DFT results

## ScNi2Al (Fm-3m), (110) surface, 8.5 Å film
optB86b-vdW results
density of states within about 0.2 eV of the Fermi level: 0.673 states/eV per atom

## CoNi4Cu (P4/mmm), (101) surface, 9.6 Å film
GGA-PBEsol results
density of states within about 0.2 eV of the Fermi level: 1.275 states/eV per atom
spin polarisation near the Fermi level: -72.45 %
largest spin moment on one atom: 1.871 μB

## Ga6YCa2, (10-10)-oriented film, approximately 13 Å in thickness, {11-20}-oriented in the parent hexagonal frame, cadmium in place of the outermost calcium
HSE results
density of states within about 0.2 eV of the Fermi level: 0.424 states/eV per atom

## PdCo, (10-10)-oriented film, film thickness ~9 Å, {211}-oriented with respect to the parent cubic axes, Cu in place of the outermost Pd
GGA-PBEsol results
density of states within about 0.2 eV of the Fermi level: 1.137 states/eV per atom
spin polarisation near the Fermi level: -54.19 %
largest spin moment on one atom: 1.947 μB